wurtzite GaN, point defect Bi_{Ga}, using elemental reference phases for the atomic chemical potentials by r2SCAN with HSE06 band edges (remark: not checked against measurements) => formation energy with the Fermi level at midgap 4.70 eV, favoured charge state with the Fermi energy at the middle of the band gap 1 e
ZnGaInO₄ [P2/m, #10], point defect W_{Ga}, chemically ordered cations, lowest-energy relaxed structure in each charge state by DD-r2SCAN (remark: not checked against measurements) => defect relaxation volume in charge state +2 at E_F = E_VBM 11.1 Å^3, relaxation volume of the defect with charge +2, electron chemical potential at the CBM 18.4 Å^3
2×1-reconstructed Ge(001), otherwise H-terminated, reaction SiH3Cl(g) → SiH3* + Cl* (dissociative adsorption) at the two atoms of one dimer (bare Ge and bare Ge), 2.56 nm² supercell by transition-state theory on rev-vdW-DF2//r2SCAN+rVV10 (remark: r2SCAN+rVV10 missed its lab check on barriers) => lg(r/s⁻¹) per free surface site, gas → TS, 1 Torr, 300 °C 0.4, lg(r/s⁻¹) per free surface site, gas → TS, 1 Torr, 400 °C 0.7, lg(r/s⁻¹) per free surface site, gas → TS, 1 Torr, 500 °C 0.9, log10 of the rate constant in s⁻¹ from the adsorbed state at 300 °C 7.8, log10 of the rate constant in s⁻¹ from the adsorbed state at 400 °C 8.4, log10 of the rate constant in s⁻¹ from the adsorbed state at 500 °C 8.8
Si monovacancy near the SiO₂/Si(001) interface (model 3), Δz = 8.8 Å into Si from interface 2, site with coordination 4 (all Si) by TASK (remark: one site in one model; the same calculation in HSE06 missed its lab check) => defect effective U parameter centered on charge state +1 0.28 eV
gaseous N2F2, name: difluorodiazene by binary-encounter-Bethe (BEB) theory on Hartree-Fock orbitals with an ωB97M-V threshold => maximum of the total ionization cross section σ_ion(E) for electron collisions 4.78 Å²
reaction CH₃C(O)CC(CH₃)O* + O* → CH₃C(O)CC(CH₂)O* + OH* on the Ir(211) surface by harmonic transition-state theory on optB88-vdW//rev-vdW-DF2 (remark: the same calculation in rev-vdW-DF2 missed its lab check on barriers) => log10 k_fwd (s⁻¹ per site, unit coverages) at 200 °C -2.6, log10 k_fwd (s⁻¹ per site, unit coverages) at 300 °C 0.0, log10 k_fwd (s⁻¹ per site, unit coverages) at 400 °C 1.8, log₁₀(k_−1/s⁻¹), reverse step, per site with θ = 1 for each reacting adsorbate, T = 300 °C 2.5
a-In-Zn-O (In:Zn = 1:5) containing an O_i defect, at a site where it rests at charge 0 as a peroxide ion, with O bonded to Zn at 1.96 Å, Zn at 2.01 Å, Zn at 2.17 Å, and O bonded to Zn at 2.05 Å, In at 2.20 Å by HISS (remark: a learned potential made the glass; not checked against measurements, and a related check on crystals missed; a single hole may be bound too weakly; one site in one model; a lower form of another sort isn't counted) => (-/0) defect level below the bottom of the conduction band 0.36 eV, (2-/-) defect level below the bottom of the conduction band 1.55 eV, (-/0) defect level above the top of the valence band 2.50 eV, (2-/-) defect level above the top of the valence band 1.31 eV
gas-phase dissociation B(NHMe)3 → B(NHMe)2 + NHMe by ωB97M-V//ωB97X-D3(BJ) (remark: not checked against measurements) => BDE(0 K) 5.14 eV
fragmentation pathway [InFBr₂]⁺ → InFBr + [Br]⁺ (gas phase) by ωB97M-V//ωB97X-D3(BJ) (remark: not checked against measurements) => energy of dissociation at 0 K 4.18 eV
Mn adatom on single-layer 1T-HfS₂ by r2SCAN+rVV10 (remark: this method missed its lab check on barriers; may depend on the cell and k-mesh) => minimum activation energy for surface diffusion by hopping 0.613 eV
abstraction reaction ZnCl₂ + H → ZnCl + HCl in the gas phase by transition-state theory with Eckart tunneling on ωB97M-V//ωB97X-D3(BJ) => log10 of the high-pressure-limit rate constant (cm³ molecule⁻¹ s⁻¹) at 100 °C -13.9, log10 of the high-pressure-limit rate constant (cm³ molecule⁻¹ s⁻¹) at 200 °C -13.0, log10 of the high-pressure-limit rate constant (cm³ molecule⁻¹ s⁻¹) at 300 °C -12.4, log10 of the high-pressure-limit rate constant (cm³ molecule⁻¹ s⁻¹) at 400 °C -12.0
the second transition state in the aqueous oxidation of the Ge-Si bond of Ge(GeH3)2(OH)-SiH3 (a cluster model of SiGe) by peracetic acid, 3 further explicit waters, etchant at 1 mol/L, multistep oxidation; at this point: Ge-O forms, Ge-Si breaks and O-O breaks by ωB97M-V/SMD//B3LYP-D4 => Ge-Si Wiberg bond order (bond to the leaving group) 0.71, central Ge atomic charge (IAO) 0.28 e, q_IAO(leaving Si) 0.69 e, Wiberg index of the developing Ge···O bond 0.14
cubic Y₂O₃ [Ia3̄, #206], point defect Clᵢ by HSE (remark: a lower state may be missing; the guest may have taken a host atom's site; the host's gap may be too narrow; this method missed its lab check) => (-/+) defect level above the top of the valence band 1.53 eV, (-/+) defect level below the bottom of the conduction band 4.12 eV
gaseous Zr(iPr)Cl3⁻, doublet, anion of: trichloro(isopropyl)zirconium by ωB97X-D3(BJ) => zero-point energy E_ZP 2.577 eV
V_O defect in amorphous In-Ga-Zn oxide, In/Ga/Zn = 1/1/2, sample #1, 162 atoms by HISS (remark: a learned potential made the glass; not checked against measurements; corrected for the glass's own relaxation) => E_C − ε(+2/0) with each charge state at its lowest-energy site 0.39 eV
polar orthorhombic (Pca21) ZrO₂ with Si on 6.25% of the cation sites, -2% biaxially strained (001) film, disorder represented by a single Zr₃₀Si₂O₆₄ SQS, concerted polarization flip, polar and spacer layers exchanging roles by r2SCAN+rVV10 (remark: this method missed its lab check; the path passes a structure below both polar states; real films switch at far lower fields) => intrinsic switching field from the maximum slope of the energy path, forward 5.9 MV/cm, E_c (intrinsic, max. path slope, backward) 10.8 MV/cm
reaction [Hf(OH)₄(H₂O)₂](aq) ⇌ [Hf(OH)₅(H₂O)]⁻(aq) + H⁺(aq) by PBE0-D3(BJ)/SMD//B3LYP-D4 with no outer waters and a literature proton hydration energy (remark: the same calculation in ωB97M-V/SMD missed its lab check; the method's mean absolute error on like measurements is 4.1 log units) => pKa (25 °C) 10.7
amorphous InGaZnO_x (In/Ga/Zn molar ratio 2/1/2), Zn atom (bonded to 4 O; 3.89 Å from the defect) at an O vacancy (charge 0; the missing O was bonded to 3 In; nearest metals In at 1.8 Å, In at 1.9 Å, In at 2.5 Å, In at 3.2 Å and Zn at 3.5 Å) by HSE06 on r2SCAN geometries (remark: such values missed their lab check; a learned potential made the glass) => ⁶⁷Zn C_Q 25.3 MHz
amorphous InGaZnO_x (In/Ga/Zn molar ratio 5/1/6), In atom (neighbours O at 2.06, 2.08, 2.11 and 2.22 Å; H at 2.09 Å; nearest metal Zn at 3.06 Å; 2.09 Å from the defect) at interstitial H (charge 0; as H on metal; nearest metals Zn at 1.8 Å, Zn at 1.8 Å, In at 2.1 Å, Zn at 2.9 Å and In at 3.5 Å) by r²SCAN (remark: a learned potential made the glass; the structure isn't a minimum in HSE06; this form is never the stable one in HSE06) => s contribution to the local spin moment in the PAW sphere -0.004 electrons, p-projected spin density integrated over the atomic PAW sphere -0.001 electrons, d-projected spin population within the atomic PAW sphere 0.010 electrons
polar orthorhombic (Pca21) ZrO2 with La on 6.25% of the cation sites, Ga on 6.25% of the cation sites and compensating vacancies on 3.12% of the O sites, stress-free, one quasi-random Zr28La2Ga2O62 cell, single domain, axis 1 the long one and 3 along the polarization as counted from fluorite by HSE (remark: not checked against measurements; the polar phase is strongly distorted) => C11 256 GPa, C22 361 GPa, C33 362 GPa, C23 126 GPa, C13 80 GPa, C12 105 GPa
O vacancy in amorphous ZrO₂ stack with TiN(001) electrodes and 5.2 extra O per nm², interface 2, 2.0 Å from the electrode's outermost plane, site bonded to 1 Ti and 2 Zr, 8.6×10¹³ /cm² by GGA-PBEsol (remark: one site in one model; the defect moves or rebonds away from this site; includes another atom's leaving its site) => number of electrons the electrode gains from the defect, from Bader analysis 0.96
isolated neutral C–Si diatomic system, lowest-energy state found, classical scattering from the repulsive branch, as a function of c.m. collision energy by scalar-relativistic r2SCAN (remark: not checked against measurements) => momentum-transport cross section for collisions at 100 eV 1.80 Å², momentum-transport cross section for collisions at 300 eV 0.897 Å², momentum-transport cross section for collisions at 1000 eV 0.374 Å², momentum-transport cross section for collisions at 3000 eV 0.135 Å²
ZnSe [F4̄3m, #216], intrinsic stacking fault (ISF) on (111), short supercell by r²SCAN => dilatation normal to the fault plane 0.021 Å
amorphous InGaZnO_x (In/Ga/Zn molar ratio 4/2/3), O atom (bonded to 4 In; 3.23 Å from the defect) at an O vacancy (charge +2; the missing O was bonded to 2 In, 1 Ga and 1 Zn; nearest metals Zn at 2.0 Å, In at 2.3 Å, In at 2.4 Å, Ga at 2.5 Å and Ga at 2.7 Å) by HSE06 on r2SCAN geometries (remark: such values missed their lab check; a learned potential made the glass) => ¹⁷O quadrupole coupling C_Q (eQV_zz/h) 3.70 MHz
Ruddlesden-Popper form of Sr₄Ti₃O₁₀, (001) film clamped to the lattice of SrMoO3, space group Aea2, the ideal Ruddlesden-Popper cell's axes a ≤ b by GGA-PBEsol (remark: the same calculation in r2SCAN+rVV10 missed its lab check; the cell is polar, so this may be a frozen ferroelectric's response; r2SCAN+rVV10 missed a lab check of how strain shifts anatase's soft mode) => soft-mode frequency along the a axis 115 cm⁻¹, soft-mode frequency along the b axis 115 cm⁻¹, soft-mode wavenumber along c 173 cm⁻¹, soft-mode fraction of the ionic dielectric constant along a 0.12, b-axis soft-mode contribution normalized to the b-axis ionic dielectric constant 0.12, relative weight of the soft mode in the phonon part of the permittivity (E ∥ c) 0.28
c-Si, point defect Nᵢ, charge state q = 0, spin S = 1/2 by PBEsol (partly with r2SCAN force constants) + T-matrix and Boltzmann transport (remark: the same calculation in r2SCAN missed its lab check; leaves out scattering by the defect's spin or reorientation; from a small supercell, whose images affect the defect strongly) => threshold defect concentration (10% decrease in lattice thermal conductivity κ_lat, 300 K) 7.4e+18 cm⁻³, threshold defect concentration (50% decrease in lattice thermal conductivity κ_lat, 300 K) 1.6e+20 cm⁻³
the reaction cyclo[CH2CH2CH2CH2CHCH]* → cyclo[CH2CH2CH2CHCHCH]* + H* on Mo(110) by rev-vdW-DF2 => TS C···H distance (bond cleavage) 1.55 Å, magnitude of the TS imaginary frequency with the slab atoms held fixed 923 cm⁻¹, net charge on the adsorbate at the saddle point (Bader partitioning) -0.89 e, ZPE difference between transition state and initial state -0.14 eV
zero-bias junction of w-Al₀.₆₇Sc₀.₃₃N(0001) with C-terminated TaC(111) on both sides, single-domain film of 8 cation layers, zigzag-chain ordering of the minority cation, abrupt interfaces, rocksalt TaC coherently strained to the film by PBEsol on r2SCAN+rVV10 geometries (remark: the same calculation in HSE06 missed its lab check) => φ_Bn at the interface where P points from the electrode into the film 1.45 eV, E_C − E_F at the interface that the polarisation points towards 1.83 eV, p-type Schottky barrier with polarisation pointing away from the interface 1.43 eV, p-type Schottky barrier with polarisation pointing towards the interface 1.06 eV
bare Cu(111) surface, reaction TaCl5 → TaCl4* + Cl* at a full inhibitor layer of aniline (bound by aniline → C6H6N* + ½ H2; 5.4 per nm²), less one molecule per cell,, surface cell area 1.48 nm² by optB88-vdW//r2SCAN+rVV10 (remark: not checked against measurements; from a constrained structure, not a true saddle; the top may be a constrained point on the way into the layer) => E_TS relative to the separated reactants 1.74 eV, activation barrier from the adsorbed state 2.37 eV, TS energy on the inhibited surface relative to that on the uninhibited surface, each at its best site 2.51 eV
the gas-phase ion-pair formation e⁻ + TaHCl2 → TaHCl⁺ + Cl⁻ + e⁻ by PBE0-D3(BJ)//ωB97X-D3(BJ) (remark: not checked against measurements) => thermodynamic threshold (T = 0 K) 9.20 eV
bis(bis(trimethylsilyl)amido)germanium adsorbed on α-cristobalite SiO2(101) with 4.9 single silanols per nm², molecularly adsorbed at 0.61 per nm² by ωB97M-V//r2SCAN+rVV10 (remark: the same calculation in r2SCAN+rVV10 missed its lab check) => E_ads (negative for stable adsorption) -1.00 eV
Cl_O defect in a-In-Ga-O (In/Ga = 1/2), 3-fold O site, pre-defect distances 1.84/1.88 Å to Ga and 2.17 Å to In by HISS (remark: a learned potential made the glass; not checked against measurements; one site in one model; includes a lasting rearrangement of the glass) => (-/+) defect level below the bottom of the conduction band -0.19 eV